Computed values

r²SCAN, static, by perturbation theory predicts that Al(IO₃)₃ in P6₃ has a powder d_eff in the static limit of 11.25 pm/V and a maximum co-polarised NLO coefficient d in the static limit of 13.44 pm/V. r²SCAN gives LuBiO3 in P3m1 a computed energy band gap of 2.55 eV. r²SCAN predicts that CoPd in R-3m has an energy of antiparallel relative to parallel spins with identical cell and atomic positions of 100.6 meV per magnetic atom, a change in the magnetic energy difference (antiparallel minus parallel) per 1% volume increase of -4.50 meV per magnetic atom, a relative volume difference between parallel and antiparallel spin alignments (parallel minus antiparallel) of -1.43 % and a ratio of local moment magnitudes in the ferromagnetic state to those in the antiferromagnetic state of 1.12. r²SCAN gives Ca₇Mg in Fm-3m a density ρ of 1.57 g/cm^3, an energy above the convex hull of competing phases of 47 meV per atom, a cohesive energy of the solid of 2.01 eV/atom and a N(EF) of 1.16 per eV per atom. r²SCAN+rVV10 predicts that PdPt2S6 in P-31m has a density ρ of 6.88 g/cm^3, an energy above the convex hull of competing phases of 32 meV per atom and a cohesive energy of the solid of 4.28 eV/atom. the RPA on formation and cohesion (on PBE's orbitals) predicts that CsNbN₂ in I-42d has an E_f (RPA) of -0.79 eV/atom and an atomisation energy per atom within the random phase approximation (RPA) of 5.07 eV/atom. r²SCAN+rVV10 predicts that Ti₂N₂ClF in P2₁/m has a mean atomic volume of 14.8 Å³/atom. r²SCAN+U gives Na4NiSbO6 in C2 a mean atomic volume of 11.1 Å³/atom. r²SCAN predicts that Sm₂O₃ in P-3m1 has a density ρ of 7.87 g/cm^3 and an energy above the convex hull of competing phases of 17 meV per atom. In experiments on Sm2O3 (phase not stated), the density is 7.43 g/cm³ (approximate). r²SCAN+rVV10 predicts that RhAsTe in Pmn21 has a density ρ of 8.30 g/cm^3, an energy above the convex hull of competing phases of 33 meV per atom, a cohesive energy of the solid of 4.34 eV/atom and a N(EF) of 0.09 per eV per atom. When RhAsTe (pyrite-type derivative) is measured, the density is 8.66 g/cm³ (298 K, X-ray density). r²SCAN+U predicts that MnFeTeO6 in Pc has a mean atomic volume of 10.8 Å³/atom. HSE06 gives Li₃Lu₃C₂Cl₄ in P-3m1 a computed energy band gap of 1.16 eV. r²SCAN predicts that KNaCuAs in Pmma has an enthalpy of formation of -0.42 eV/atom. r²SCAN+rVV10 gives BaMgI₄ in P4/nbm a mean atomic volume of 42.6 Å³/atom. r²SCAN predicts that Rb₂NaVO₄ in I-4 has an enthalpy of formation of -2.33 eV/atom. HSE06 gives alpha-BeBr₂ a computed energy band gap of 6.54 eV.